First-principles data

| Formula | Space group | System | Functional | Remark | Result |
|---|---|---|---|---|---|
| NdSF | P4/nmm | (101) surface, ending in S over F, from the bulk band edges | r2SCAN meta-GGA | 4f levels left out | electron affinity 4.62 eV |
| monoclinic Rb2C6O4Br2·2H2O (011) | P2_1/c | outermost layer H, subsurface Rb | r2SCAN+rVV10 | - | surface energy 0.32 J/m2 |
| SnS | Cmc21 | (150) surface, ending in S over Sn and S | r2SCAN+rVV10 | - | outer atoms move out from slab middle (S) 0.00 Å |
| HoMo6Se8 | R-3 | - | r2SCAN meta-GGA | - | nearest neighbours (Mo–Se) 2.52 Å; nearest neighbours (Ho–Se) 2.79 Å |
| Cu2HgIn2S5 | Cm | interstitial H, in the growth that favours it most | r2SCAN with HSE06 band edges | - | formation energy with Fermi level at valence band top (charge +1) 0.71 eV; formation energy with Fermi level at valence band top (charge 0) 1.45 eV; formation energy with Fermi level at valence band top (charge -1) 2.63 eV |
| hexagonal gallium(III) iodate | P6_3 | Li_i defect | r2SCAN with HSE06 band edges | further charges may be stable | emission width at 300 K (hole capture at charge 0) 0.79 eV |
| NdP5 | P21/m | (100) surface, ending in Nd over 3 P, from the bulk band edges | HSE06 hybrid DFT | 4f levels left out | ionization energy 4.14 eV |
| trigonal Cd2SeS (11-20) | P3m1 | outermost layer Cd2SeS, subsurface Cd2SeS, from the bulk band edges | r2SCAN+rVV10 | - | electron affinity 4.80 eV |